Computed values

HSE06 at r²SCAN's lattice gives a Li-on-Zn substitution neighboring a Zn vacancy in ZnSe (zinc selenide) (charge -1, Cs symmetry) a mean Li–Se distance over 3 neighbors of the defect Li atom in a 64-site cell with one k-point of 2.461 Å.